cubic Sc2O3 (Ia-3), Nb on Sc's site, on the 8a site with 6 O neighbours at a mean 2.12 Å
functional: HSE06 hybrid DFT
minimum Nb–O interatomic distance in charge state +2: 1.99 Å
Nb displacement from the ideal lattice site, charge state +2: 0.00 Å
minimum Nb–O interatomic distance in charge state 0: 2.13 Å
Nb displacement from the ideal lattice site, charge state 0: 0.00 Å
minimum Nb–O interatomic distance in charge state -1: 2.24 Å
Nb displacement from the ideal lattice site, charge state -1: 0.01 Å

non-crystalline Ga-Zn oxide of metal composition Ga:Zn = 1:1, O atom (bonded to 1 Ga and 3 Zn; to 1 Ga and 2 Zn without the defect; 1.92 Å from the defect) at an O vacancy holding one H (charge -1; as H on metal; the missing O was bonded to 1 Ga and 3 Zn; nearest metals Zn at 1.7 Å, Zn at 1.9 Å, Ga at 2.2 Å, Zn at 2.6 Å and Ga at 3.2 Å)
functional: r2SCAN meta-GGA
remark: not checked against measurements; a learned potential made the glass; metals trap two of the electrons; without the cell's charged background, about 0.2 eV higher per unit of positive charge; with the core hole its sign may differ
initial-state ΔBE(O 1s) vs. the O mean in the defect-free film: 0.09 eV
initial-state O 1s core-level binding energy shift relative to the same atom in the defect-free structure: -0.06 eV